DFT results

## H₃PO₄-mediated Si–N bond breaking with H₃O⁺ participation in the Si(NH₂)₃-NH₂ cluster model of SiN_x in aqueous media, 3 further explicit waters, etchant at 1 mol/L, its parts already together, associative path
LC-ωPBE-D3(BJ)/SMD//B3LYP-D4 results
remark: this method missed its lab check
Gibbs energy of the third transition state relative to the separated reactants (Si-O forms, 25 °C): -91.3 kJ/mol
Gibbs energy of the fifth intermediate relative to the separated reactants (adduct, 25 °C): -199.7 kJ/mol